Crystal & Space group & Functional & Remark & Highest Γ-point phonon frequency [1/cm] \\
\hline
hexagonal VTaC2 & P-6m2 & MACE-MPA-0 (machine-learned potential) & without LO-TO splitting & 575 \\
hexagonal ZrN & P6_3/mmc & PET-OMat-S (machine-learned potential) & without LO-TO splitting & 617 \\